First-principles data

TiIrRuCu (Pmmm, no. 47); GGA-PBEsol; bulk resistivity at room temperature: 19.2 uOhm cm
SrRuTeO6 (P312), -2.4% uniaxial strain along [0001], other dimensions held; mBJ; maximum local spin moment: 1.547 μB